Simulation summary

Crystal & Symmetry & Functional & Remark & Energy of mixing ΔE$_{mix}$ (reference states: FeCoPt$_{6}$ and FeCoNi$_{6}$, both in space group Fm$\bar{3}$m) [meV per atom] \\
\hline
FeCoNi$_{3}$Pt$_{3}$ & C2/m & PBEsol & doubtful: the cell and its end members may not have kept one structure & -27.04 \\